Calculated properties

adsorbed CH3C(CH2)(CH3)NH2 on Ir(111) by rev-vdW-DF2 → shortest bond from adsorbate C to surface Ir 2.13 Å, shortest bond from adsorbate N to surface Ir 2.14 Å, longest C-C bond length within the adsorbate 1.54 Å, C-N bond length within the adsorbate 1.51 Å
CCCC adsorbed on the Al/Ir termination of IrAl(110) by rev-vdW-DF2 → shortest bond from adsorbate C to surface Ir 2.03 Å, shortest bond from adsorbate C to surface Al 2.12 Å, longest C-C bond length within the adsorbate 1.40 Å
CH3CNCH3 adsorbate on IrSi(011) with Si termination, indexed with axes b < a < c by rev-vdW-DF2 → shortest bond from adsorbate C to surface Ir 2.02 Å, shortest bond from adsorbate N to surface Si 1.82 Å, C-C bond length within the adsorbate 1.50 Å, longest C-N bond length within the adsorbate 1.46 Å